First-principles data

r2SCAN meta-GGA gives Pd on Ga's site in zinc-blende GaAs (space group F-43m) (charge -1) (remark: rough, as its electronic state depends on the k-points; rough, as an atom is too loosely held to be harmonic; sensitive to a small gap between the defect's levels) an on-site force constant of Pd along the softest direction of 5.0 eV/Å², a middle eigenvalue of the on-site force-constant matrix of Pd of 10.8 eV/Å² and a maximum principal value of the onsite force-constant tensor Φii of the palladium atom of 11.7 eV/Å².